crystal	space group	functional	result
monoclinic lutetium manganese tantalum oxide (Lu12MnTa3O28)	C2	HSE06 hybrid DFT	theoretical band gap 0.83 eV
cubic mercury beryllium telluride (Hg3BeTe4)	P-43m	r2SCAN+rVV10	elongation of the equilibrium shape 1; flatness of the equilibrium shape 1; share of the equilibrium shape on its main form of face 56 %; mean surface energy of the equilibrium shape 0.283 J/m²; formation energy of a 5 nm particle -0.140 eV per atom; sphericity of the equilibrium shape 0.93